Simulation summary

HSE12s gives Mo3Cu (P2/m, #10) (on the lattice of Mo3Ag) (remark: without LO-TO splitting) a highest optical phonon frequency at Γ of 213 cm⁻¹.
GFN1-xTB (tight binding) gives Al3P2As (Imm2, #44) a mean atomic volume of 21.4 Å³/atom.
vdW-DF gives MgLiAgTiSe4 (I-4, #82) an elastic modulus C33 of 41.39 GPa, an elastic modulus C44 of 13.33 GPa, a highest zone-center phonon frequency of the computed cell of 317.4 cm⁻¹, a VRH Poisson's ratio of 0.361, a longitudinal sound speed in the polycrystalline material of 3.548 km s⁻¹ and a transverse wave speed cT in a polycrystalline solid of 1.655 km s⁻¹.
r²SCAN predicts that KN3 (R-3m) (+6.75% shear strain between [1-100] and [11-20]) has a mean distance to the closest neighbouring atom of 1.593 angstrom, a shortest K–X distance (X in the first shell) of 2.845 angstrom and a maximum distance from K to its first-shell neighbors of 2.870 angstrom.
rev-vdW-DF2 gives ordered Sn0.25Ge0.75S0.5Se0.5 (R3m, #160) a calculated band gap of 0.23 eV.
HSE06 gives CrB3 (R-3m) (on the lattice of WB3) a calculated band gap of 0.00 eV.
PET-OMAD-S (machine-learned potential) gives ZrHf2CuN (P4/mmm, #123) an elastic modulus C44 of 51.58 GPa, a VRH Poisson's ratio of 0.310, a longitudinal sound speed in the polycrystalline material of 4.862 km s⁻¹, a transverse wave speed cT in a polycrystalline solid of 2.551 km s⁻¹ and a Debye temperature from elastic wave velocities of 335.0 K.
r²SCAN+D3(BJ) predicts that Mg3Te2Se (Immm) (remark: doubtful) has an εs of 26.3.
HISS gives ordered Sn0.375Ge0.25Si0.375 (P3m1, #156) an elastic modulus C33 of 167.2 GPa, an elastic modulus C44 of 38.50 GPa, a VRH Poisson's ratio of 0.242, an empirically predicted hardness HV of 6.399 GPa, a longitudinal sound speed in the polycrystalline material of 5.117 km s⁻¹ and a transverse wave speed cT in a polycrystalline solid of 2.983 km s⁻¹.
SCAN gives MgTi5Al2 (Cmmm) (remark: doubtful: it includes the strain energy of another functional's geometry) an E_form of -0.18 eV/atom.
PBEsol gives Mg3SrO4 (Cmmm, #65) a lowest q = 0 optical phonon frequency ν_opt (minus sign if imaginary) of 134.3 cm⁻¹.
LDA (VWN) predicts that WVN2 (P-6, #174) has a density of states within about 0.4 eV of the Fermi energy of 0.471 states/eV per atom.
HSE06 gives Sr2AgZn (Amm2, #38) an E_form of -0.22 eV/atom.
HSE06 gives Cu2CdHfSe2Te2 (Fmm2, #42) (remark: without LO-TO splitting) a highest optical phonon frequency at Γ of 227 cm⁻¹.
optB88-vdW predicts that CdAgRhH6 (F-43m, #216) has a reciprocal of the direction-averaged inverse hole effective mass of 0.988 mₑ.
TPSS predicts that Ta6AgSn (Pm-3, #200) has an E_form of 0.13 eV/atom.
PET-OMat-S (machine-learned potential) predicts that Mo4Al3 (I4/mmm, #139) (remark: without LO-TO splitting) has a highest optical phonon frequency at Γ of 355 cm⁻¹.
PET-OMat-S (machine-learned potential) gives In2Ga2N3Sb (R3m) (at 16 GPa) a mean atomic volume of 15.4 Å³/atom.
PBEsol gives AlGaSbBi (I212121, #24) an E_form of -0.01 eV/atom.
RPA@r²SCAN predicts that TiSnO4 (I41md, #109) has an E_form of -2.52 eV/atom.
rVV10 predicts that Ba2Al3Ag (R-3m, #166) (remark: doubtful: it includes the strain energy of another functional's geometry) has an E_form of -0.22 eV/atom.
PBEsol predicts that Ta2Al3 (P4/m, #83) has a density of states within about 0.2 eV of the Fermi energy of 0.449 states/eV per atom.
mBJ predicts that KZnHgGaSe4 (I-4) (remark: doubtful) has a reciprocal of the direction-averaged inverse hole effective mass of 0.973 mₑ.
PBEsol gives LiAgHgSiSe3Te (P1, #1) a mean atomic volume of 25.5 Å³/atom.
PBEsol predicts that Ga2AsBi (I-42d, #122) has a bulk modulus of 53 GPa.
LDA gives KGaSnSeS3 (P1) (remark: without LO-TO splitting) a highest optical phonon frequency at Γ of 365 cm⁻¹.
PBEsol predicts that SrYAgSeTe2 (Cmcm) has an E_form of -1.33 eV/atom.
PET-OMAD-S (machine-learned potential) gives SrAuAl3 (I4mm, #107) a lowest q = 0 optical phonon frequency ν_opt (minus sign if imaginary) of 92.64 cm⁻¹.
WC predicts that ordered PbSe0.2Te0.8 (R-3m, #166) has a calculated band gap of 0.62 eV.
PBEsol gives ordered Cs0.5Rb0.5H2N (Pm, #6) (remark: doubtful) a reciprocal of the direction-averaged inverse hole effective mass of 1.714 mₑ.
PBEsol gives SnGePAs (R3m) (on the lattice of ZnGePAs) a density of states within about 0.2 eV of the Fermi energy of 0.593 states/eV per atom, a Fermi velocity averaged over the Fermi surface of 7.168 10⁵ m/s, an isotropically averaged Drude plasma energy of 6.729 eV, an intraband plasma energy for polarisation parallel to the basal plane of 6.830 eV, a ħω_p,c of 6.524 eV and a product of resistivity and electron mean free path, averaged over directions of 9.139 10⁻¹⁶ Ω m².
HSE06+D3(BJ) predicts that PSCl (P3m1, #156) has a calculated band gap of 1.66 eV.